First-principles data

Crystal & Space group & System & Theory & Remark & Configuration-coordinate difference ΔQ between the q = +3 and q = +2 equilibrium geometries [amu^½ Å] & Largest shift in atomic position between the relaxed +3 and +2 charge states [Å] \\
\hline
4H-SiC & P6₃mc & vacancy-P pair (V_C–P_Si), on the hexagonal site of Si and the quasi-cubic site of C, magnetic moment 0 μB at charge +3 and 1 μB at charge +2, metastable configuration at charge +2 & HISS & the pair isn't bound at some charges & 2.03 & 0.22 \\